{"compound": "NaPb2GaO4", "space_group": "I-42m", "system": "on the lattice of NaCd2GaO4", "method": "PBEsol", "calculated bandgap energy [eV]": 0.77}
{"compound": "VCoSb", "space_group": "F-43m", "system": "spins up-up-down-down", "method": "MGGAC", "calculated bandgap energy [eV]": 0.00}